GGA-PBEsol run on CaCu₃B (calcium copper boride) in P4mm, no. 99 (remark: without LO-TO splitting) finished: top zone-centre optical mode = 506 cm^-1
HSE run on In₄NPAs₂ in P4̄m2, no. 115 (remark: doubtful: the run may have ended in a false, metastable or unconverged electronic or spin state) finished: computed electronic band gap = 0.17 eV
r²SCAN run on NbNiSn in P63/mmc finished: density of states within about 0.2 eV of the Fermi energy = 0.746 states/eV per atom, intraband plasma frequency ω_p (isotropic average) = 2.686 eV, unscreened plasma energy in the basal plane = 2.357 eV, Drude ħω_p (c-axis component) = 3.245 eV, orientationally averaged ρλ figure of merit = 19.40 10⁻¹⁶ Ω m², ρλ perpendicular to the c-axis = 24.93 10⁻¹⁶ Ω m²
SevenNet-l3i5 (machine-learned potential) run on Co₂Al₂SiGe in Imma, no. 74 finished: cell volume per atom = 13.9 Å³/atom
r²SCAN run on Hf₂GaC (hafnium gallium carbide) in P6₃/mmc, no. 194 (remark: without LO-TO splitting) finished: top zone-centre optical mode = 596 cm^-1
r2SCAN+SOC run on c-trizirconium tetranitride in I4̄3d, no. 220, +2% biaxial strain in the (001) plane, other dimensions held finished: ΔE vs. the undeformed cell = 10.93 meV/atom, mean in-plane stress σ_∥ (positive = tensile) = 7.221 GPa
r²SCAN run on Ti2FeIr2PdAl2 in P-4m2, +2% biaxial strain in the (001) plane, other dimensions held finished: nearest-neighbor distance averaged over all atoms = 2.638 Å, shortest Ti nearest-neighbour distance = 2.612 Å, d_max from Ti to its first coordination shell = 3.263 Å
GGA-PBEsol run on Tl₂Ga₂AlSb₅ (thallium gallium aluminum antimonide) in R3m, no. 160 (remark: without LO-TO splitting) finished: top zone-centre optical mode = 304 cm^-1